{"formula": "Ti-Au compound Ti₂Au", "sg": "I4/mmm, #139", "xc": "SCAN", "density of electronic states g(E) within roughly 0.2 eV on either side of the Fermi level [states/eV per atom]": 0.418, "Fermi velocity averaged over the Fermi surface [10⁵ m/s]": 4.222}